Simulation summary

With r2SCAN meta-GGA, we obtain for Au2ZnSiS4 in Pc a mean Au-site bond distance (CN = 4) of 2.711 angstrom.
Calculations on Au₂HgSiS₃Se in Cm (in the Ag₂HgSiS₃Se lattice) with DFT (PBEsol) (remark: doubtful) yield a mean Au-site bond distance (CN = 4) of 2.642 angstrom.
With r2SCAN meta-GGA, we obtain for La₃AuO₆ in P2/m a mean Au-site bond distance (CN = 4) of 2.010 angstrom.